Calculated properties

Q: What does r2SCAN give for Zn2SnO4 (P4122) doped with W on 3.12% of the Zn sites (7.7×10²⁰ cm⁻³) (neutral dopant in a periodic supercell, site coordinated by 6 O, undoped r2SCAN lattice parameters, site symmetry 2, without SOC) (remark: the same calculation in HSE06 missed its lab check)?
A: The Fermi energy EF above the valence-band maximum (VBM) is 2.971 eV, the optical band gap widening is 0.958 eV, the electron conductivity effective mass is 0.410 m_e and the unscreened plasma frequency is 1.61 eV.